DFT results

IrMoO5 (Amm2) by MACE-MPA-0 (machine-learned potential) => K0 151 GPa
AgCu5Sn2 (Pm) by optB88-vdW (remark: doubtful: it includes the strain energy of another functional's geometry) => formation energy from the elements 0.2 eV atom⁻¹